DFT results

When a two-dimensional crystal of HfSSe (P2/m, monoclinic) (1-layer slab) is calculated with PBE+D3(BJ), the ionization potential is 5.71 eV. When a (110) surface slab of thallium monoiodide (slab thickness of about 15 Å) is calculated with PBEsol, the ionization potential is 5.39 eV.